Formula, Symmetry, Theory, Result
MgFeAlO4, Imma, r2SCAN+U, field gradient Vzz (Al) -1.07 ×10²¹ V/m²; field gradient's asymmetry (Al) 0.52; quadrupole coupling size (Al) 3.79 MHz; highest NQR line (Al) 1.08 MHz
Sr2PbCdCl8, P2/m, r2SCAN+rVV10, field gradient Vzz (Cd) 2.23 ×10²¹ V/m²; field gradient's asymmetry (Cd) 0.42
SrMnS2, Cmcm, r²SCAN, field gradient Vzz (Sr) 3.41 ×10²¹ V/m²; field gradient's asymmetry (Sr) 0.57; quadrupole coupling size (Sr) 25.1 MHz; highest NQR line (Sr) 4.08 MHz; field gradient Vzz (Mn) 2.22 ×10²¹ V/m²; field gradient's asymmetry (Mn) 0.24
C20H26N4O6S2, P-1, r2SCAN+rVV10, field gradient Vzz (S) -20.1 ×10²¹ V/m²; field gradient's asymmetry (S) 0.35; quadrupole coupling size (S) 33.6 MHz; highest NQR line (S) 17.2 MHz